{"compound": "amorphous In-Zn oxide (In:Zn = 1:5)", "system": "O atom (bonded to 1 In and 3 Zn; 2.52 Å from the defect) at an O vacancy holding two H (charge 0; as two H on metals; the missing O was bonded to 3 In; nearest metals In at 2.0 Å, In at 2.3 Å, In at 2.8 Å, Zn at 3.5 Å and Zn at 3.6 Å)", "method": "HSE06 on r²SCAN geometries", "remark": "such values missed their lab check; a learned potential made the glass", "¹⁷O quadrupole coupling C_Q (eQV_zz/h) [MHz]": -2.21}
{"compound": "amorphous indium gallium zinc oxide with an atomic ratio of In:Ga:Zn = 3:1:1", "system": "O atom (bonded to 3 In and 1 Zn; 2.90 Å from the defect) at an O vacancy holding one H (charge -1; as H on metal; the missing O was bonded to 2 In and 2 Zn; nearest metals Ga at 1.6 Å, In at 1.6 Å, Zn at 2.1 Å, Ga at 3.2 Å and Zn at 3.4 Å)", "method": "LAK on r²SCAN geometries", "remark": "such values missed their lab check; a learned potential made the glass; it may ionize in a larger cell; metals trap two of the electrons, and in HSE06 such forms are almost never as stable as charge +1", "¹⁷O quadrupole coupling C_Q (eQV_zz/h) [MHz]": -2.19}
{"compound": "amorphous InGaZnO4 (cooled at 3 K/ps)", "system": "O atom (bonded to 3 Ga and 1 Zn; 2.73 Å from the defect) at interstitial H (charge -1; as H on metal; nearest metals Zn at 1.6 Å, Zn at 1.9 Å, In at 2.5 Å, Zn at 2.7 Å and In at 2.8 Å)", "method": "r2SCAN", "remark": "such values missed their lab check; a learned potential made the glass; usually not the lowest form at this charge; includes a lasting rearrangement of the glass", "¹⁷O quadrupole coupling C_Q (eQV_zz/h) [MHz]": -2.76, "η (EFG)": 0.32}
{"compound": "amorphous In-Zn-O with In:Zn = 2:1", "system": "O atom (bonded to 2 In and 2 Zn at 2.00 to 2.16 Å), quenched structure 2, no defects", "method": "r²SCAN with semicore states", "remark": "such values missed their lab check; a learned potential made the glass", "¹⁷O quadrupole coupling C_Q (eQV_zz/h) [MHz]": -1.95}
{"compound": "amorphous indium gallium zinc oxide with an atomic ratio of In:Ga:Zn = 5:1:6", "system": "O atom (bonded to 2 In and 1 Zn; 2.82 Å from the defect) at an O vacancy holding two H (charge 0; as two H on metals; the missing O was bonded to 3 In; nearest metals In at 2.0 Å, In at 2.4 Å, In at 2.5 Å, In at 2.6 Å and In at 3.1 Å)", "method": "HSE06 on r²SCAN geometries", "remark": "such values missed their lab check; a learned potential made the glass; includes a lasting rearrangement of the glass", "¹⁷O quadrupole coupling C_Q (eQV_zz/h) [MHz]": 5.49}
{"compound": "amorphous In-Ga-O with In:Ga = 1:1", "system": "O atom (bonded to 2 In and 1 Ga; to 3 In and 1 Ga without the defect; 2.21 Å from the defect) at interstitial H (charge +1; as a hydroxyl; nearest metals In at 2.6 Å, In at 2.7 Å, In at 2.7 Å, In at 3.0 Å and Ga at 3.0 Å)", "method": "LAK on r²SCAN geometries", "remark": "such values missed their lab check; a learned potential made the glass; includes a lasting rearrangement of the glass", "¹⁷O quadrupole coupling C_Q (eQV_zz/h) [MHz]": 3.89}
{"compound": "amorphous In-Ga-O with In:Ga = 1:2", "system": "O atom (bonded to 1 In and 2 Ga; 3.46 Å from the defect) at interstitial H (charge +1; as a hydroxyl; nearest metals Ga at 2.4 Å, Ga at 2.5 Å, In at 2.6 Å, In at 2.9 Å and In at 3.1 Å)", "method": "HSE06 on r²SCAN geometries", "remark": "such values missed their lab check; a learned potential made the glass", "¹⁷O quadrupole coupling C_Q (eQV_zz/h) [MHz]": 5.59}
{"compound": "amorphous indium gallium zinc oxide with an atomic ratio of In:Ga:Zn = 5:1:3", "system": "O atom (bonded to 2 In and 1 Ga; to 2 In, 1 Ga and 1 Zn without the defect; 1.57 Å from the defect) at interstitial H (charge +1; as a hydroxyl; nearest metals Zn at 2.2 Å, Ga at 2.5 Å, In at 2.7 Å, In at 2.7 Å and In at 2.7 Å)", "method": "LAK on r²SCAN geometries", "remark": "such values missed their lab check; a learned potential made the glass; the structure isn't a minimum in HSE06", "¹⁷O quadrupole coupling C_Q (eQV_zz/h) [MHz]": 3.47}
{"compound": "amorphous In-Ga-Zn oxide (In:Ga:Zn = 1:1:4)", "system": "O atom (bonded to 4 Zn; 3.55 Å from the defect) at an O vacancy holding one H (charge -1; as H on metal; the missing O was bonded to 1 Ga and 2 Zn; nearest metals Zn at 1.6 Å, Zn at 1.7 Å, Zn at 2.1 Å, Zn at 2.2 Å and Zn at 3.3 Å)", "method": "LAK on r²SCAN geometries", "remark": "such values missed their lab check; a learned potential made the glass; it may ionize in a larger cell; metals trap two of the electrons, and in HSE06 such forms are almost never as stable as charge +1; includes a lasting rearrangement of the glass", "¹⁷O quadrupole coupling C_Q (eQV_zz/h) [MHz]": 2.38}
{"compound": "amorphous indium gallium zinc oxide with an atomic ratio of In:Ga:Zn = 2:1:1", "system": "O atom (bonded to 2 In and 1 Ga; 3.04 Å from the defect) at an O vacancy (charge 0; the missing O was bonded to 3 In and 1 Zn; nearest metals Zn at 1.7 Å, In at 1.8 Å, In at 2.2 Å, In at 2.6 Å and Zn at 3.5 Å)", "method": "LAK on r²SCAN geometries", "remark": "such values missed their lab check; a learned potential made the glass", "¹⁷O quadrupole coupling C_Q (eQV_zz/h) [MHz]": 3.96}
{"compound": "amorphous In-Ga-Zn oxide (In:Ga:Zn = 1:2:1)", "system": "O atom (bonded to 4 In at 2.07 to 2.35 Å), defect-free, quenched sample 1", "method": "r²SCAN with semicore states", "remark": "such values missed their lab check; a learned potential made the glass", "¹⁷O quadrupole coupling C_Q (eQV_zz/h) [MHz]": 2.99}
{"compound": "amorphous indium gallium zinc oxide with an atomic ratio of In:Ga:Zn = 2:2:1", "system": "O atom (bonded to 1 In and 2 Ga; 3.73 Å from the defect) at interstitial H (charge -1; as a hydroxyl; nearest metals Zn at 2.4 Å, Ga at 2.5 Å, In at 2.5 Å, In at 3.0 Å and Ga at 3.2 Å)", "method": "r2SCAN", "remark": "such values missed their lab check; a learned potential made the glass; it may ionize in a larger cell; metals trap two of the electrons, and in HSE06 such forms are almost never as stable as charge +1; the sign means little, as η is near 1", "¹⁷O quadrupole coupling C_Q (eQV_zz/h) [MHz]": 4.02, "η (EFG)": 0.98}
{"compound": "amorphous In-Ga-Zn oxide (In:Ga:Zn = 1:3:2)", "system": "O atom (bonded to 2 In, 1 Ga and 1 Zn at 1.83 to 2.32 Å), defect-free, quenched sample 3", "method": "r²SCAN with semicore states", "remark": "such values missed their lab check; a learned potential made the glass; the sign means little, as η is near 1", "¹⁷O quadrupole coupling C_Q (eQV_zz/h) [MHz]": 3.72}
{"compound": "amorphous In-Ga-Zn oxide (In:Ga:Zn = 4:1:1)", "system": "O atom (of a hydroxyl; neighbours In at 2.22 Å (which has 6 O), In at 2.28 Å (5 O), In at 2.30 Å (5 O); H at 1.007 Å; 1.01 Å from the defect) at interstitial H (charge +1; as a hydroxyl; nearest metals In at 2.7 Å, Ga at 2.7 Å, In at 2.7 Å, In at 2.8 Å and In at 2.9 Å)", "method": "r2SCAN", "remark": "such values missed their lab check; a learned potential made the glass", "¹⁷O quadrupole coupling C_Q (eQV_zz/h) [MHz]": -4.10, "η (EFG)": 0.73}
{"compound": "amorphous indium gallium zinc oxide with an atomic ratio of In:Ga:Zn = 3:1:2", "system": "O atom (bonded to 4 In; 2.82 Å from the defect) at interstitial H (charge +1; as a hydroxyl; nearest metals Ga at 2.4 Å, In at 2.6 Å, In at 2.6 Å, Zn at 2.7 Å and In at 2.8 Å)", "method": "r2SCAN", "remark": "such values missed their lab check; a learned potential made the glass", "¹⁷O quadrupole coupling C_Q (eQV_zz/h) [MHz]": 2.80, "η (EFG)": 0.54}
{"compound": "amorphous indium gallium zinc oxide with an atomic ratio of In:Ga:Zn = 3:2:1", "system": "O atom (bonded to 1 In, 1 Ga and 1 Zn; 3.60 Å from the defect) at an O vacancy holding one H (charge +1; as H on metal; the missing O was bonded to 2 In and 1 Zn; nearest metals In at 1.9 Å, Zn at 2.3 Å, In at 2.6 Å, Ga at 2.9 Å and Ga at 3.3 Å)", "method": "r2SCAN", "remark": "such values missed their lab check; a learned potential made the glass; includes a lasting rearrangement of the glass", "¹⁷O quadrupole coupling C_Q (eQV_zz/h) [MHz]": 3.94, "η (EFG)": 0.68}